{"compound": "bare Mo(110) surface", "system": "reaction MoO2Cl2 → MoO2Cl2* (between the inhibitors) at a full inhibitor layer of ethanethiol (bound by EtSH → C2H5S* + ½ H2; 5.9 per nm²), less one molecule per cell,, surface cell area 1.54 nm²", "method": "optB88-vdW//r2SCAN+rVV10", "remark": "not checked against measurements; the adsorbed precursor is ionized, so this holds only at about one per cell; the top may be a constrained point on the way into the layer", "ΔE‡ (from the adsorbed state) [eV]": -0.06}
{"compound": "K adatom on free-standing graphene with a hexavacancy (one six-membered ring missing) whose 6 rim atoms are replaced by O", "system": "at its adsorption site", "method": "r2SCAN+rVV10", "Bader charge on the K atom [e]": 0.92, "shortest K-O distance [Å]": 2.81}
{"compound": "H1 Pd3 Tl1", "space_group": "Pm-3m, No. 221", "system": "relaxed using the r2SCAN functional", "method": "r2SCAN+SOC + Boltzmann transport with a constant mean free path", "remark": "not checked against measurements", "orbital magnetoresistance with the field perpendicular to the current (three-axis average, field × mean free path = 100 T nm) [%]": 1.4, "orbital magnetoresistance with the field perpendicular to the current (three-axis average, field × mean free path = 1000 T nm) [%]": 60, "longitudinal orbital magnetoresistance Δρ/ρ at Bℓ = 100 T nm, averaged over three axes [%]": 0.29, "longitudinal orbital magnetoresistance Δρ/ρ at Bℓ = 1000 T nm, averaged over three axes [%]": 8.5}
{"compound": "Ir", "space_group": "Fm-3m", "system": "in tension along [110], other stresses relaxed", "method": "DFT (r2SCAN)", "Cauchy stress at 1% tensile strain [GPa]": 5.81, "Cauchy stress at 2.5% tensile strain [GPa]": 13.3, "Cauchy stress at 5% tensile strain [GPa]": 23.0, "Cauchy stress at 7.5% tensile strain [GPa]": 28.7}
{"compound": "wurtzite AlN co-doped with B (8.33% of cation sites) and Gd (8.33% of cation sites)", "system": "fully relaxed, single Al40B4Gd4N48 SQS", "method": "DFT (LDA)", "remark": "the same calculation in r2SCAN+rVV10 missed its lab check", "piezoelectric coupling coefficient k_t^2 [%]": 8.3}
{"compound": "inverse spinel Zn2SnO4", "space_group": "P4_122, No. 91", "system": "chlorine interstitial defect, growth conditions chosen to minimise the dopant's formation energy, Cl chemical potential -1.2 eV referenced to the element", "method": "r2SCAN with HSE06 band edges", "remark": "a lower state may be missing; an unsure finite-size correction; not checked against measurements", "formation energy in the +3 charge state with the Fermi level at the valence band maximum [eV]": 2.78}
{"compound": "amorphous HfO2 surface bearing 6.7 OH groups per nm²", "system": "reaction O-[C5H13O2Si]* + Hf(NEtMe)4 → O-Hf(NEtMe)3* + [C5H13O2Si]NEtMe* (Hf(NEtMe)4 = tetrakis(ethylmethylamido)hafnium) at a full inhibitor layer of trimethoxy(propyl)silane (bound by Si(nPr)(OMe)3 + H* → SiC5H13O2* + CH4O; 2.5 per nm²), less one molecule per cell,, surface cell area 1.19 nm²", "method": "ωB97M-V//r2SCAN+rVV10", "remark": "not checked against measurements; an unconfirmed saddle; crowded by its periodic images; one patch of a glass that a learned potential made", "ΔE‡ (from the adsorbed state) [eV]": 1.57}
{"compound": "loss of one Cu atom from Cu(N2) to give N2 in the gas phase", "method": "r2SCAN-D4//ωB97X-D3(BJ)", "remark": "not checked against measurements", "ΔE_diss(0 K) [eV]": 0.02}
{"compound": "N1 Ta1", "space_group": "P-6m2, No. 187", "system": "free-standing [0001] nanowire (d = 0.62 nm), 8 atoms/cell, cell formula Ta4N4", "method": "DFT (r2SCAN)", "N_broken/N_bulk for bonds no longer than 2.67 Å in the ideal cut [%]": 33, "fraction of undercoordinated atoms in the ideal bulk-cut structure [%]": 75}
{"compound": "gas-phase dissociative electron attachment e⁻ + Hacac → CH3C(OH)CHCO⁻ (rearranged) + CH3", "system": "parent molecule: acetylacetone (enol)", "method": "ωB97M-V//ωB97X-D3(BJ)", "remark": "not checked against measurements", "0 K thermochemical threshold energy [eV]": 1.02}
{"compound": "interstitial O in amorphous Ga-Zn oxide (Ga:Zn = 2:1)", "system": "at a site where it rests at charge 0 as a peroxide ion, with O bonded to Ga at 1.94 Å, Ga at 1.96 Å, and O bonded to Ga at 1.89 Å, Zn at 2.33 Å, Fermi level at the conduction band minimum, against ½O2", "method": "DFT (r2SCAN)", "remark": "a learned potential made the glass; not checked against measurements, and a related check on crystals missed; one site in one model", "defect formation energy, q = -2 [eV]": -2.17}
{"compound": "α-cristobalite SiO2(101) with a single-silanol surface concentration of 4.9 × 10¹⁴ cm⁻²", "system": "reaction O-H* + SiH2(NHtBu)2 → O-SiH(NHtBu)2* + H2 (first ligand exchange), cell area 1.63 nm²", "method": "HSE06-D3(BJ)//r2SCAN+rVV10 with a ωB97M-V cluster correction", "remark": "r2SCAN+rVV10 missed its lab check on barriers", "transition-state energy above the adsorbed reactants [eV]": 1.61, "energy of the activated complex with the isolated reactants taken as zero [eV]": 0.40, "activation barrier for the reverse reaction, starting from the adsorbed products [eV]": 2.60, "overall kinetic barrier (largest E_later − E_earlier over all pairs of states, counting desorption) [eV]": 1.61}
{"compound": "cubic InAs", "space_group": "F-43m, No. 216", "system": "germanium substituting for indium", "method": "DD-RSH-CAM + a hydrogenic model with r2SCAN's band mass", "remark": "spin-orbit coupling matters here, and is left out; this method missed its lab check", "(0/+) CTL above the VBM [eV]": 0.53, "(0/+) CTL below the CBM [eV]": 0.00}
{"compound": "a-InGaZnO4 at a low density of 5.24 g/cm³", "system": "O atom (bonded to 2 In, 1 Ga and 1 Zn; to 1 In, 1 Ga and 1 Zn without the defect; 3.75 Å from the defect) at interstitial H (charge -1; as a hydroxyl; nearest metals Zn at 2.5 Å, Ga at 2.5 Å, In at 2.6 Å, In at 2.7 Å and Zn at 3.0 Å)", "method": "LAK on r2SCAN geometries", "remark": "such values missed their lab check; a learned potential made the glass; metals trap two of the electrons, and in HSE06 such forms are almost never as stable as charge +1; includes a lasting rearrangement of the glass", "¹⁷O quadrupole coupling C_Q (eQV_zz/h) [MHz]": -2.64}
{"compound": "free-standing (110) film of 5 cation layers cut from zinc blende (F-43m) GaN", "system": "indices based on a 4.5 × 4.5 × 4.5 Å unit cell, bare surfaces", "method": "HSE06 on r2SCAN+rVV10 geometries", "remark": "not checked against measurements; the k-mesh can miss a band edge", "electron affinity E_vac − E_C (bulk E_C, avg. of both faces) [eV]": 3.66}
{"compound": "the aqueous cleavage of the Si-O bond of SiF3-OSi(NH2)3 (a cluster model of silicon oxynitride) by water (helped by H3PO4)", "system": "3 further explicit waters, etchant at 1 mol/L, an alternative to the lowest path found, associative path", "method": "LC-ωPBE-D3(BJ)/SMD//B3LYP-D4", "remark": "this method missed its lab check; rough, as a constrained structure stands in for a saddle", "largest free energy barrier at 25 °C measured from the reactants or any preceding minimum [kJ mol⁻¹]": 40.7}